DFT results

Within HSE06@PBE, the (0001) facet of β-Ge₃N₄ [P6₃/m] (4.6 Å thick film) is found to have an E_vac − E_CBM of 5.36 eV.
Within DFT (PBE), a 2D form of Bi₂STe₂ is found to have an E_vac − E_CBM of 4.55 eV.
A sheet of HfSSe [P2/m] (1 layer) was studied in PBE+D3(BJ), where its E_vac − E_CBM equals 5.15 eV.
Within DFT (r2SCAN), neutral V_{Se} (site 2 of 5) in a sheet of SSe₅Sn₃ (simulation box of 27 atoms) (remark: doubtful) is found to have an E_vac − E_CBM of 4.92 eV.
A 2D form of PS₃Zn [C2/m] (number of layers: 1) was studied in DFT (LDA), where its E_vac − E_CBM equals 4.13 eV.
A sheet of 1T-HfS2 [P-3m1] (1 layer) was studied in HSE06@PBE, where its E_vac − E_CBM equals 4.76 eV.
Within hybrid DFT (HSE06), a 2D form of ordered WSe₁.₅S₀.₅ [Cm] (number of layers: 1) (remark: doubtful) is found to have an E_vac − E_CBM of 3.53 eV.
Within DFT (LDA), the (010) surface of orthorhombic MgSiN2 [Pna21] (6.5 Å film) is found to have an E_vac − E_CBM of 2.84 eV.